First-principles data

ωB97M-V//ωB97X-D3(BJ) run on gaseous SbF3, name: antimony trifluoride finished: F 2p AO contribution to the ionized MO (vertical ionization) = 46 %, Sb 5s AO contribution to the ionized MO (vertical ionization) = 32 %, Sb 5p AO contribution to the ionized MO (vertical ionization) = 20 %, root-mean-square orbital radius r_rms of the electron removed by vertical ionization = 1.7 Å
hybrid DFT (HSE06) run on B-doped monoclinic HfO2 (P21/c) with B on 6.25% of cation sites and charge-compensating vacancies on 1.56% of O sites, stress-free, one quasi-random Hf30B2O63 cell (remark: not checked against measurements) finished: min(a_pc, b_pc, c_pc) = 5.127 Å, intermediate pseudocubic lattice parameter = 5.139 Å, long-axis lattice parameter of the pseudocubic cell = 5.320 Å
optB88-vdW//rev-vdW-DF2 run on Si(CH3)2(OH)* → Si(CH3)(OH)* + CH3* on Mo(110) (remark: the same calculation in rev-vdW-DF2 missed its lab check) finished: E_a from the adsorbed reactant = 0.57 eV
hybrid DFT (HSE06) run on monoclinic hafnium oxide, interstitial H neighboring a N dopant on an O site (H_i–N_O), in its lowest form at each charge (remark: not checked against measurements) finished: algebraically smallest eigenvalue of P_ij, the elastic dipole tensor, in the +2 charge state with E_F at the valence-band edge (positive if the crystal expands) = -0.1 eV, second-largest principal value of the elastic dipole tensor P_ij at q = +2 with the Fermi level at the valence band edge (positive sign for expansion) = 5.8 eV, largest principal elastic dipole component, q = +2, Fermi level referenced to and set at the VBM (positive sign for lattice dilation) = 9.8 eV
rev-vdW-DF2 run on Ta(CH3)2(NH3)Cl2* → Ta(CH3)(NH3)Cl2* + CH3* on the N-terminated ε-TaN(10-11) surface finished: r(Ta···C) of the scissile bond in the transition structure = 3.29 Å, ν_imag of the transition state (magnitude, slab frozen) = 142 cm^-1, q_ads(TS), net Bader charge = -0.51 e, ΔZPE‡ (forward) = -0.03 eV
r²SCAN ΔSCF on r²SCAN+rVV10 geometries run on bare RuAl(110), surface Al atom (bonded to 6 Ru and 3 Al, and to F of the adsorbate; level with the adsorbate-free surface's top heavy atom) beside reacted ClF3 (split into Cl (on Al and Ru), F (on Al and Ru) and 2 × F (on Al)), coverage 1.00 per nm² (remark: its lab check passed, but had no case like this; other products may be lower) finished: XPS chemical shift of Al 2p3/2 from the substrate component = 0.66 eV, initial-state term of ΔE_B(Al 2p3/2) relative to the substrate line = 0.64 eV, Al 2p3/2 final-state shift vs. the substrate line = 0.02 eV
DFT (r2SCAN) run on cubic aluminum phosphide in F-43m, 90° Shockley partials, Burgers vector 1/6⟨112⟩, line along ⟨110⟩, glide plane (111), core structure: glide set, with the double-period reconstruction, dipole array with cores 19 Å apart (remark: not checked against measurements) finished: minimum bond angle at the P core = 93 deg, max. bond angle, P dislocation core = 133 deg, minimum Voronoi atomic volume deviation from the bulk value in the P dislocation core = -6.4 %, maximum Voronoi volumetric strain of an atom at the P core, relative to bulk = 6.0 %
detailed balance with unit sticking on optB88-vdW//rev-vdW-DF2 run on N(CH3)3 adsorbed on the Rh(111) surface (remark: the same calculation in rev-vdW-DF2 missed its lab check on binding energies) finished: log10 of the desorption rate constant in s⁻¹ at 200 °C = 2.8, log10 of the desorption rate constant in s⁻¹ at 300 °C = 5.3, log10 of the desorption rate constant in s⁻¹ at 400 °C = 6.9
HSE06 ΔSCF on r²SCAN geometries run on magnesium oxide, interstitial H (H_i), charge -1, atom: Mg with 6 O at 1.97 to 2.13 Å, 3.5 Å from the defect (remark: such values missed their lab check, which had only other elements; the frozen core may make Mg's shifts 10 to 20% too large) finished: Mg 2p binding energy shift with respect to the pristine bulk = -0.61 eV
r²SCAN with half a core hole run on am-InGaZnO4, O atom (neighbours Ga at 1.87 Å (which has 4 O), Zn at 1.93 Å (4 O), In at 2.08 Å (5 O); 2.76 Å from the defect) at an O vacancy (charge +2; the missing O was bonded to 2 In and 1 Zn; nearest metals Zn at 2.0 Å, In at 2.1 Å, In at 2.3 Å, Zn at 2.7 Å and Zn at 3.1 Å) (remark: such values missed their lab check; a learned potential made the glass) finished: O K-edge absorption onset shift relative to the same atom without the defect = -0.22 eV, O K-edge XANES centroid shift (same atom, with defect minus without) = -0.20 eV
r²SCAN+rVV10//rev-vdW-DF2 run on CpH on the Si/Ti-terminated Ti5Si3(0001) surface (remark: the same calculation in rev-vdW-DF2 missed its lab check on binding energies; run without spin, with rev-vdW-DF2's change with spin added; the program warned about an electronic state) finished: adsorption free energy in the harmonic approximation at 200 °C and 10 Pa = -1.05 eV, adsorption free energy in the harmonic approximation at 300 °C and 10 Pa = -0.77 eV, adsorption free energy in the harmonic approximation at 400 °C and 10 Pa = -0.50 eV
ωB97M-V//ωB97X-D3(BJ) run on gas-phase dissociation RuCp → Ru + Cp (remark: not checked against measurements; an atom's spin-orbit lowering may be too small) finished: bond strength (BDE, 0 K) = 3.33 eV
vdW-DF2 run on Si(nPr)(OMe)3 adsorbed on Ru(0001), with a full layer of H in fcc hollows, coverage 0.63 per nm², intact (remark: not checked against measurements) finished: energy of adsorption, negative when adsorption is favorable = -0.65 eV
DFT (r2SCAN) run on amorphous ternary oxide containing indium and zinc in a mole ratio of 1 to 1, In atom (bonded to 5 O; 2.74 Å from the defect) at an O vacancy holding two H (charge 0; as two H on metals; the missing O was bonded to 3 In and 1 Zn; nearest metals Zn at 1.9 Å, In at 2.1 Å, In at 2.2 Å, In at 2.7 Å and Zn at 3.2 Å) (remark: not checked against measurements; a learned potential made the glass; with the core hole its sign may differ) finished: initial-state In 1s core-level binding energy shift relative to the In average in the defect-free film = 0.58 eV, defect-induced initial-state shift in the In 1s binding energy of the same atom = 0.20 eV
hybrid DFT (HSE06) run on a Ge dangling bond (backed by two Si and one Ge) near the interface of SiO2 on relaxed Si0.75Ge0.25(001), 1.4 Å into the Si0.75Ge0.25 from interface 1 (remark: one site in one model; this method missed its lab check) finished: A_iso(73Ge) of the atom with the highest spin population, q = 0 = -151.9 MHz
r²SCAN+rVV10 run on (100) surface of β-ZrF4, reaction Zr* + 4 F* + 3 Hacac(g) → Zr vacancy + ZrF(acac)3(g) + 3 HF(g) at a top Zr atom (originally bonded to 6 F), 1.54 nm² cell (remark: this method missed its lab check on which materials etch) finished: total reaction energy per atom removed = 3.25 eV